* CoNiSi4 [P4/mmm]: TPSS (remark: doubtful: it includes the strain energy of another functional's geometry) ΔE_mix vs. Fm-3m CoSi2 and Fm-3m NiSi2 -41.97 meV/atom
* Co3NiSi8 [Pm-3m]: DFT-PBEsol (remark: doubtful) ΔE_mix vs. Fm-3m CoSi2 and Fm-3m NiSi2 -23.39 meV/atom